First-principles data

Calculations on IrSiTe in P2_1/c (at 600 K) with r²SCAN yield a lattice thermal conductivity (a) of 12 W/(m K), a lattice thermal conductivity (b) of 14 W/(m K) and a lattice thermal conductivity (c) of 14 W/(m K).

Calculations on Ni2ZrSnO6 in R3 (at 600 K) with r2SCAN+U yield a lattice thermal conductivity of 6.1 W/(m K), an isotopically pure lattice thermal conductivity of 6.1 W/(m K), a lattice thermal conductivity in 100 nm grains of 4.2 W/(m K), a lattice thermal diffusivity of 1.8 mm²/s, an isochoric heat capacity of 3.44 MJ/(m³ K) and a heat capacity weighted anharmonic linewidth percent of frequency of 3.7.

With r2SCAN+rVV10, we obtain for Cd4TeSe3 in R3m (at 300 K) a lattice thermal conductivity of 3.4 W/(m K), an isotopically pure lattice thermal conductivity of 3.4 W/(m K), a lattice thermal conductivity in 100 nm grains of 2.0 W/(m K), a lattice thermal diffusivity of 2.5 mm²/s, an isochoric heat capacity of 1.34 MJ/(m³ K) and a heat capacity weighted anharmonic linewidth percent of frequency of 3.0.

With r²SCAN, we obtain for Sc2WO6 in P321 (at 600 K) a lattice thermal conductivity (a) of 2.5 W/(m K), a lattice thermal conductivity (b) of 2.5 W/(m K) and a lattice thermal conductivity (c) of 2.4 W/(m K).